Computed values

[r2SCAN+rVV10] a free-standing (100) film of 6 cation layers cut from monoclinic (P21/c) Hf0.5Zr0.5O2, Hf and Zr in alternate planes, with 1 H2O taken up on each face per 27 Å² cell (remark: not checked against measurements): average surface M–O_2c bond length = 1.98 Å, mean Bader charge q_B of μ_2-O at the surface = -1.22 e, average surface M–O_4c bond length = 2.21 Å, mean Bader charge q_B of μ_4-O at the surface = -1.37 e, ⟨M–OH⟩ bond length for surface OH on 1 metal center = 2.04 Å, average q_Bader of surface OH bound to 1 cation = -0.66 e
[r2SCAN+rVV10] vacuum-separated ZrO2 (100) slab containing 6 cation planes and constructed from the non-centrosymmetric orthorhombic structure (space group Pca2_1), c as polar axis, peroxo groups on both surfaces from 1 additional O per 26 Å² on each (remark: not checked against measurements; it may have no barrier to the lower form; only metastable): average surface M–O_2c bond length = 2.01 Å, mean Bader charge q_B of μ_2-O at the surface = -1.24 e, average surface M–O_3c bond length = 2.12 Å, mean Bader charge q_B of μ_3-O at the surface = -1.31 e, average surface M–O_4c bond length = 2.24 Å, mean Bader charge q_B of μ_4-O at the surface = -1.34 e
[r2SCAN+rVV10] a free-standing (001) film of 6 cation layers cut from monoclinic (P21/c) HfO2, with 1 × (O added as a peroxide) on each face per 26 Å² cell (remark: not checked against measurements): average surface M–O_2c bond length = 1.96 Å, mean Bader charge q_B of μ_2-O at the surface = -1.20 e, average surface M–O_3c bond length = 2.08 Å, mean Bader charge q_B of μ_3-O at the surface = -1.29 e, average surface M–O_4c bond length = 2.21 Å, mean Bader charge q_B of μ_4-O at the surface = -1.36 e